DFT results

| compound | system | functional | remark | quadrupole coupling C_Q of ¹⁷O [MHz] |
|---|---|---|---|---|
| amorphous InGaZnO4 | O atom (bonded to 2 In and 1 Zn at 1.91 to 2.08 Å), sample 3, generated by quenching, no defect introduced | HSE06 on r²SCAN geometries | such values missed their lab check; a learned potential made the glass | 6.13 |